First-principles data

formula; case; theory; result
Al; (0001) film, about 12 Å thick, with Fe for the outermost Al; PBE; "average DOS within approximately ±0.2 eV of the Fermi level 1.121 states/eV per atom; electron spin polarization in an energy window around E_F -56.55 %; highest spin magnetic moment among all atomic sites 2.586 μB"
epsilon-FeSi-type nickel monosilicide(001); 6.7 Å film; vdW-DF2; average DOS within approximately ±0.2 eV of the Fermi level 0.372 states/eV per atom